Computed values

1. Sr₂ZnHfS₅ [Cmc2₁]: r2SCAN + SOC undoped Seebeck coefficient (600 K) -519 μV/K
2. HfP₂ [Pnma]: r2SCAN + SOC (remark: The undoped crystal's own electrons and holes change the coefficient by 10 μV/K or more up to 10²¹ per cm³ at 300 K, up to 10²¹ at 600 K and up to 10²¹ at 900 K, and the second set's often at heavier doping and lower temperature too. Those values, of which some even have their sign reversed, hang on the overlap, and on giving electrons and holes the same relaxation time. r2SCAN can close a real gap. HSE06 gives these bands no gap) undoped Seebeck coefficient (c, 300 K) -5 μV/K, undoped Seebeck coefficient (c, 600 K) -7 μV/K, undoped Seebeck coefficient (c, 900 K) -9 μV/K
3. Bi₃ScS₆ [P2₁/m]: HSE06 + SOC undoped Seebeck coefficient (second, 600 K) 23 μV/K
4. LaCuOS [P4/nmm]: r2SCAN + SOC undoped Seebeck coefficient (900 K) -466 μV/K
5. Zr₃AlC₂ MAX phase: HSE06 + SOC undoped Seebeck coefficient (a, 300 K) 5 μV/K, undoped Seebeck coefficient (a, 600 K) 11 μV/K, undoped Seebeck coefficient (a, 900 K) 15 μV/K, undoped Seebeck coefficient (c, 300 K) -8 μV/K, undoped Seebeck coefficient (c, 600 K) -5 μV/K, undoped Seebeck coefficient (c, 900 K) -2 μV/K
6. Sr₂Cu₂S₃ [C2/m]: HSE06 + SOC undoped Seebeck coefficient (best conducting, 900 K) -64 μV/K, undoped Seebeck coefficient (third, 900 K) -109 μV/K
7. Sn2Sb2Te5 [P-3m1]: r2SCAN + SOC (remark: The undoped crystal's own electrons and holes change the coefficient by 10 μV/K or more up to 10¹⁹ per cm³ at 300 K, up to 10²⁰ at 600 K and up to 10²⁰ at 900 K, and the second set's often at heavier doping and lower temperature too. Those values hang on the overlap, and on giving electrons and holes the same relaxation time. r2SCAN can close a real gap) undoped Seebeck coefficient (c, 300 K) 70 μV/K, undoped Seebeck coefficient (c, 600 K) 93 μV/K, undoped Seebeck coefficient (c, 900 K) 91 μV/K
8. CdZnGe₂P₄ [I-4]: HSE06 + SOC undoped Seebeck coefficient (c, 900 K) -124 μV/K
9. beta-BaCu₂S₂: HSE06 + SOC undoped Seebeck coefficient (a, 900 K) -566 μV/K, undoped Seebeck coefficient (c, 900 K) 661 μV/K
10. Sr₂Bi₃ [Pnna]: r2SCAN + SOC (remark: The undoped crystal's own electrons and holes change the coefficient by 10 μV/K or more up to 10²¹ per cm³ at 300 K, up to 10²¹ at 600 K and up to 10²¹ at 900 K, and the second set's often at heavier doping and lower temperature too. Those values, of which some even have their sign reversed, hang on the overlap, and on giving electrons and holes the same relaxation time. r2SCAN can close a real gap. HSE06 gives these bands no gap) undoped Seebeck coefficient (c, 300 K) -7 μV/K
11. CaCuScTe3 [P21/m]: r2SCAN + SOC (remark: The undoped crystal's own electrons and holes change the coefficient by 10 μV/K or more up to 10¹⁹ per cm³ at 600 K and up to 10²⁰ at 900 K, and the second set's often at heavier doping and lower temperature too. Those values, of which some even have their sign reversed, hang on the gap, and on giving electrons and holes the same relaxation time. r2SCAN usually makes a gap too narrow. HSE06 gives these bands a gap of 0.70 eV) undoped Seebeck coefficient (300 K) 12 μV/K
12. BaCu₄As₂ [R-3m]: r2SCAN + SOC (remark: The undoped crystal's own electrons and holes change the coefficient by 10 μV/K or more up to 10²¹ per cm³ at 300 K, up to 10²¹ at 600 K and up to 10²¹ at 900 K, and the second set's often at heavier doping and lower temperature too. Those values, of which some even have their sign reversed, hang on the overlap, and on giving electrons and holes the same relaxation time. r2SCAN can close a real gap) undoped Seebeck coefficient (600 K) -5 μV/K, undoped Seebeck coefficient (900 K) -4 μV/K